Calculated properties

Task: estimate the r²SCAN+rVV10 result for the reaction H2S(g) → S(surface) + H2(g) on bare Nb(110) following sulfur adsorption, 9.8 × 10¹⁴ cm⁻² S added (simulation cell with a 0.92 nm² cross-section parallel to the surface) (remark: this method missed its lab check; a rebuilt layer, which a real surface needn't reach).
Answer: mean reaction energy (from zero up to this coverage) -2.92 eV

Task: estimate the rev-vdW-DF2 result for the band of the Al-O stretch of OH bonded to two Al (mixed with the bend of OH bonded to two Al; one mode per cell) at the reacting site after the step O-H* + SiPh(OMe)3 → O-SiPh(OMe)2* + MeOH on α-Al$_{2}$O$_{3}$(0001) (hydroxylated, bridging OH: 15.3 nm⁻²) (cell covering 1.4 square nanometres) (remark: the product may have lower forms).
Answer: mean length of the stretching bonds 1.817 Å

Task: estimate the PBE0-D3(BJ)//ωB97X-D3(BJ) result for the gas-phase reaction WCl5 + Si(NH2)(OSiH3)3 → W(NHSi(OSiH3)3)Cl4 + HCl (second reactant: a molecular model of an amino group on oxide; surface modeled: silicon oxynitride) (remark: not checked against measurements; strong spin-orbit coupling is left out).
Answer: reaction enthalpy at 298 K -29.2 kJ/mol

Q: What does a mean-field microkinetic model on rev-vdW-DF2 (worse than guessing on published processes) give for thermal ALD of WSi2 on Si-terminated tetragonal WSi2(112) from WO2Cl2, then SiH4 (doses: 10 Pa for 2 s then 100 Pa for 10 s, with 5 s purges) (remark: this model missed its lab check; some by-products' volatility is assumed; saturation is unsure, as dense layers rebuild the surface; no growth of WSi2, with solid SiO2 favoured; that may be false, as this functional puts deposition too far uphill)?
A: The net Si growth per cycle (100 °C) is 0.00 atoms/nm² and the net W growth per cycle (100 °C) is 0.013 atoms/nm².

Task: estimate the HSE06 on r²SCAN geometries result for an O atom (bonded to 2 In and 1 Zn at 1.88 to 2.13 Å) in amorphous In-Ga-Zn oxide (In:Ga:Zn = 3:1:1) (defect-free, quenched sample 8) (remark: such values missed their lab check; a learned potential made the glass).
Answer: quadrupole coupling C_Q of ¹⁷O 4.72 MHz

Task: estimate the LAK with a full core hole on r²SCAN geometries result for an O atom (neighbours Ga at 1.83 Å (which has 4 O), Ga at 1.86 Å (5 O), In at 2.16 Å (6 O)) in In-Ga-O in the amorphous phase (In:Ga at. ratio 1:1) (sample 6, generated by quenching, no defect introduced, smeared by 1 eV, energy axis anchored to the peak position measured for ZnO) (remark: not checked against measurements; a learned potential made the glass).
Answer: peak cross-section of the O K-edge absorption (1st of 2 peaks) 1.06 Mb and peak cross-section of the O K-edge absorption (2nd of 2 peaks) 0.98 Mb

Task: estimate the r²SCAN result for an ordered alloy with Pd on 1 of 16 Mo sites in Mo in Im-3m (neutral Mo15Pd cell of symmetry Pm-3m, in tension along [100], other stresses relaxed) (remark: not checked against measurements; earlier instabilities weren't tested).
Answer: ideal tensile strength (first peak of the true stress) 23.4 GPa, engineering tensile strain at the peak stress 11.2 % and change in the ideal tensile strength from the pure host's -25.8 %

Q: What does r²SCAN+rVV10 give for an anatase TiO$_{2}$ supercell of 16 formula units with 2 In and 1 Mo substituting for Ti (most stable of the configurations tested, unstressed, C2 space group) (remark: not checked against measurements)?
A: The largest displacement of O from its ideal site is 0.18 Å.

Q: What does PBEsol ΔSCF on r²SCAN geometries give for Ti on Zr's site next to a vacancy of O in monoclinic ZrO2 in P21/c (charge +2, on the O site with 3 Zr at 2.05 to 2.16 Å, atom: Ti with 6 O at 1.89 to 2.27 Å, part of the defect) (remark: such values missed their lab check, which had only other elements)?
A: The core-level Ti 2p binding-energy shift (relative to Ti on Zr's site at charge 0) is 0.34 eV.

Task: estimate the r²SCAN with half a core hole result for an O atom (neighbours Zn at 1.95 Å (which has 4 O), Zn at 2.07 Å (4 O), In at 2.18 Å (5 O), In at 2.22 Å (5 O)) in amorphous In-Ga-Zn-O (In:Ga:Zn = 3:1:2) (sample 6, generated by quenching, no defect introduced, smeared by 1 eV, energy axis anchored to the peak position measured for ZnO) (remark: such values missed their lab check; a learned potential made the glass).
Answer: onset of the O K-edge absorption (where the cross-section reaches 0.25 Mb) 531.36 eV, centroid of the O K-edge absorption (over 528 to 548 eV) 538.51 eV, peak energy of the O K-edge absorption (1st of 4 peaks) 533.2 eV, peak energy of the O K-edge absorption (2nd of 4 peaks) 535.6 eV, peak energy of the O K-edge absorption (3rd of 4 peaks) 539.2 eV and peak energy of the O K-edge absorption (4th of 4 peaks) 545.8 eV

Q: What does HSE06 on r²SCAN geometries give for interstitial H at the P core of the Lomer edge dislocation in GaP in F-43m (Burgers vector 1/2⟨110⟩, line along ⟨110⟩, glide plane (001), core structure: 5/7 ring, one defect per 15.4 Å of line) (remark: not checked against measurements; includes the potential of a charged line, which depends on the cell; the crystal between the cell's cores is strongly sheared)?
A: The transition level above the bulk valence band (+1/-1, at the core) is 0.81 eV.

Task: estimate the RPBE on r²SCAN geometries result for N-site Au in TaN in P-62m (Δμ$_{i}$ ≤ 0 and vacancy E$_{f}$ ≥ 0 as the only bounds on the rich limits, no limits from other compounds) (remark: not checked against measurements; may not be converged with the cell's size).
Answer: solution energy (Ta-rich, Au from bulk Au) 6.65 eV and solution energy (N-rich, Au from bulk Au) 8.61 eV

Q: What does DD-PBE0 on HSE06 geometries give for a defect pair of a vacancy on the O sublattice and Y-site Si in cubic Y$_{2}$O$_{3}$ in Ia-3 (charge 0, spin 1/2, on the Y site with 6 O at a mean 2.28 Å, about C1 symmetry, nucleus: Y with 5 O at 2.14 to 2.36 Å, 3.83 Å from the atom with the most spin) (remark: this charge is never the stable one)?
A: The net spin on the atom (in its Voronoi cell) is 0.044 electrons.

Q: What does r²SCAN give for a defect pair of interstitial C and Si-site Mg in 4H-SiC (4H polytype, charge -1, Cs symmetry, local vibrational mode: the only one, mainly a stretch of C-C)?
A: The isotope shift of the harmonic wavenumber (¹³C in place of ¹²C at the defect's C) is -35.5 cm-1 and the isotope shift of the harmonic wavenumber (¹³C in place of ¹²C at a C 1.28 Å from the defect's C) is -35.0 cm-1.

Task: estimate the LDA result for C-substituted perovskite BaZrO$_{3}$ (1 C on Zr sites per 8 formula units) (stress-free, space group Cm, pseudocubic axes a ≤ b ≤ c) (remark: not checked against measurements; includes local shifts around the defects).
Answer: mean polar displacement of Zr along a 0.062 Å, mean polar displacement of Zr along b 0.041 Å and mean polar displacement of Zr along c 0.041 Å

Q: What does harmonic transition-state theory on RPBE//rev-vdW-DF2 give for the reaction CHCHCCH* + O* → CHCCHC* + OH* on the Ir(100) surface?
A: The log10 of the forward rate constant in s⁻¹ (200 °C, per site at unit coverages) is 2.6, the log10 of the forward rate constant in s⁻¹ (300 °C, per site at unit coverages) is 4.4, the log10 of the forward rate constant in s⁻¹ (400 °C, per site at unit coverages) is 5.7 and the log10 of the backward rate constant in s⁻¹ (300 °C, per site at unit coverages) is 5.5.